* Zn3SSe2 (space group #119), (100)-oriented surface, thickness t = 5.9 Å: HSE06 ionization energy 6.35 eV
* Ba2AuO2I (space group #166), (11-20)-oriented surface, thickness t = 4.3 Å: revTPSS ionization energy 3.58 eV
* LiCN (lithium cyanide) (space group #62), (110)-oriented surface, thickness t = 10.1 Å: LAK ionization energy 7.76 eV
* LiMgInO3 (space group Imm2), (010) surface, 8.6 Å film: GGA-PBEsol ionization energy 5.47 eV
* Mg2C3 (space group C2/m), (010) surface, 11.6 Å film: LDA ionization energy 4.45 eV
* ordered In0.25Al0.75P (space group #8), (010)-oriented surface, thickness t = 5.9 Å: mBEEF ionization energy 6.12 eV
* MgTe, (010) film, about 14 Å thick, with Se for the outermost Te: GGA-PBEsol ionization energy 5.62 eV
* Li2O, (311) film, about 14 Å thick: HSEsol ionization energy 5.11 eV
* CaTaNO2 (space group #140), (100)-oriented surface, thickness t = 10.9 Å: SOGGA ionization energy 4.82 eV
* ordered Ba0.5Ca0.5S (space group #194), (11-20)-oriented surface, thickness t = 10.4 Å: HISS ionization energy 4.70 eV
* ordered SrS0.2Se0.8 (space group #139), (100)-oriented surface, thickness t = 8.7 Å: GGA-PBEsol ionization energy 4.15 eV
* baryte-type caesium permanganate, (001)-oriented surface, thickness t = 11.9 Å: SG4 ionization energy 7.04 eV